DFT results

formula & space group & theory & result \\
\hline
Th3Cu3Sb4 & I-43d & r2SCAN & magnetic moment 0.0 μB per atom \\
LiTeO2Br & P21/m & r2SCAN+rVV10 & magnetic moment 0.0 μB per atom \\
Li$_{8}$PbHg$_{4}$Sn$_{3}$Te$_{16}$ & P$\bar{4}$, no. 81 & r2SCAN+rVV10 & shear modulus 10 GPa; Young's modulus 27 GPa \\
Na$_{2}$BiSbO$_{6}$(0001) & R3, no. 146 & r2SCAN & surface energy 0.3 J/m² \\